bare Ir(111), O atom (in C2CoNO3; bonded to C; O-C 1.14 Å) of reacted Co(CO)3(NO) (split into C2CoNO3 (on Ir) and CO (on Ir)), coverage 0.98 per nm²; r²SCAN ΔSCF on r²SCAN+rVV10 geometries (remark: not checked against measurements; other products may be lower; a charge-transfer final state, so the main line may lie higher); core-level O 1s binding-energy shift (relative to O bonded to C in gaseous Co(CO)3(NO), after adding the adsorbate-free surface's work function) -2.35 eV; final-state (screening) part of the O 1s shift (relative to O bonded to C in gaseous Co(CO)3(NO), after adding the adsorbate-free surface's work function) -2.53 eV
hexagonal La₂O₃, Al–Al complex (AlLa–AlLa), charge 0, atom: O with 5 La at 2.44 to 2.86 Å, 3.6 Å from the defect; r²SCAN ΔSCF (remark: such values missed their lab check); core-level O 1s binding-energy shift (relative to the same site in the perfect crystal) -0.23 eV; core-level O 1s binding-energy shift (relative to the mean over O's sites in the perfect crystal) -0.50 eV; initial-state part of the O 1s shift (relative to the same site in the perfect crystal) -0.30 eV; final-state (screening) part of the O 1s shift (relative to the same site in the perfect crystal) 0.07 eV
pristine molybdenum (110) substrate, O atom (bonded to C; one of 2 alike) of intact adsorbed dicobalt hexacarbonyl tert-butylacetylene, 0.65 nm⁻² coverage; RPBE ΔSCF on r²SCAN+rVV10 geometries (remark: not checked against measurements; partly dissociated, with a bond stretched by over 18%; a charge-transfer final state, so the main line may lie higher); core-level O 1s binding-energy shift (relative to O bonded to C in gaseous CCTBA, after adding the adsorbate-free surface's work function) -2.32 eV
amorphous mixed oxide of indium, gallium and zinc in the atomic proportions 2:3:1, O atom (neighbours Ga at 1.84 Å (which has 4 O), In at 2.10 Å (5 O), In at 2.18 Å (6 O)), non-defective cell, melt-quench realization 8; r²SCAN ΔSCF (remark: not checked against measurements; a learned potential made the glass); core-level O 1s binding-energy shift (relative to its element's mean in the defect-free film) -0.48 eV
hafnon (HfSiO₄), vacancy–P complex (VO–PSi), charge -1, atom: O with 1 P at 1.65 Å and 2 Hf at 2.12 to 2.30 Å, 1.6 Å from the defect; PBEsol ΔSCF on r²SCAN geometries (remark: such values missed their lab check); core-level O 1s binding-energy shift (relative to the perfect crystal) -0.43 eV
non-crystalline Ga-Zn oxide of metal composition Ga:Zn = 5:1, O atom (neighbours Ga at 1.87 Å (which has 4 O), Ga at 1.88 Å (5 O), Ga at 1.89 Å (4 O); 2.45 Å from the defect) at an O vacancy (charge 0; the missing O was bonded to 2 Ga and 1 Zn; nearest metals Ga at 1.3 Å, Zn at 1.8 Å, Ga at 2.4 Å, Ga at 2.9 Å and Zn at 3.5 Å); HSE06 ΔSCF on r²SCAN geometries (remark: not checked against measurements; a learned potential made the glass); core-level O 1s binding-energy shift (relative to its element's mean in the defect-free film) 0.37 eV
non-crystalline In-Zn oxide of metal composition In:Zn = 5:1, O atom (of a hydroxyl; neighbours Zn at 1.91 Å (which has 5 O), In at 2.10 Å (5 O); H at 1.005 Å; 1.0 Å from the defect) at interstitial H (charge -1; as a hydroxyl; nearest metals Zn at 2.3 Å, Zn at 2.6 Å, In at 2.7 Å, In at 2.7 Å and In at 3.0 Å); LAK ΔSCF on r²SCAN geometries (remark: a learned potential made the glass; it may ionize in a larger cell; metals trap two of the electrons, and in HSE06 such forms are almost never as stable as charge +1; includes a lasting rearrangement of the glass; without the cell's charged background, about 0.2 eV higher per unit of positive charge); core-level O 1s binding-energy shift (relative to its element's mean in the defect-free film) 1.05 eV
amorphous Ga2O3, O atom (neighbours Ga at 1.81 Å (which has 4 O), Ga at 1.82 Å (4 O), Ga at 1.92 Å (3 O); 3.01 Å from the defect) at an O vacancy (charge 0; the missing O was bonded to 3 Ga; nearest metals Ga at 1.6 Å, Ga at 1.6 Å, Ga at 2.7 Å, Ga at 3.1 Å and Ga at 3.6 Å); LAK ΔSCF on r²SCAN geometries (remark: not checked against measurements; a learned potential made the glass); core-level O 1s binding-energy shift (relative to its element's mean in the defect-free film) -0.01 eV
Al₂O₃/Si(001), O atom (bonded to 1 Si at 1.61 Å and 1 Al at 1.76 Å with an angle of 131°; 3.0 Å from the defect's centre; 0.2 Å into the amorphous Al2O3 from the interface) at a Si dangling bond (backed by two Si and one O) with P in place of the Si (charge -1; spin moment 1 μB; 0.8 Å into the Si from the interface) in a stack; r²SCAN ΔSCF on HSE06 geometries (remark: atoms' shifts narrowly missed their lab check; one small model of the interface; the mean of any spin-split line; includes a wider rearrangement of the stack); core-level O 1s binding-energy shift (relative to the same atom without the defect) -1.20 eV
tetragonal SrTiO₃ (space group I4/mcm), Ti-site Re (ReTi), charge +3, atom: O with 1 Re at 1.87 Å, 1 Ti at 2.13 Å and 4 Sr at 2.75 to 2.93 Å, 1.9 Å from the defect; HSE06 ΔSCF on r²SCAN geometries (remark: such values missed their lab check); core-level O 1s binding-energy shift (relative to the same site in the perfect crystal) 1.07 eV; core-level O 1s binding-energy shift (relative to the mean over O's sites in the perfect crystal) 1.07 eV
all-amorphous Al₂O₃-on-InGaZn₄O₇ stack, O atom (bonded to 1 N at 1.54 Å and 2 Al at 1.77 to 1.84 Å; bonded to the added N; 5.1 Å into the amorphous Al2O3 from the interface) at an O vacancy with added N (charge +1; 5.3 Å into the amorphous Al2O3 from the interface) in a stack; PBEsol ΔSCF on HSE06 geometries (remark: atoms' shifts narrowly missed their lab check; one small model of the interface; a final state kept from drawing electrons into an empty level); core-level O 1s binding-energy shift (relative to the mean line inside the amorphous Al2O3 without the defect) 1.85 eV; initial-state part of the O 1s shift (relative to the mean line inside the amorphous Al2O3 without the defect) 2.15 eV; final-state (screening) part of the O 1s shift (relative to the mean line inside the amorphous Al2O3 without the defect) -0.30 eV
all-amorphous Al₂O₃-on-In₃GaZn₂O₈ stack, O atom (bonded to 1 H at 0.98 Å, 1 Ga at 1.97 Å, 1 Zn at 2.02 Å and 1 In at 2.42 Å; bonded to the added H; 1.6 Å into the amorphous In3GaZn2O8 from the interface) at an In vacancy with added H (charge +1; spin moment 1 μB; 1.6 Å into the amorphous In3GaZn2O8 from the interface) in a stack; r²SCAN ΔSCF on HSE06 geometries (remark: atoms' shifts narrowly missed their lab check; one small model of the interface; the mean of any spin-split line; the passivant doesn't stay bonded at the defect); core-level O 1s binding-energy shift (relative to the mean line inside the amorphous In3GaZn2O8 without the defect) 1.85 eV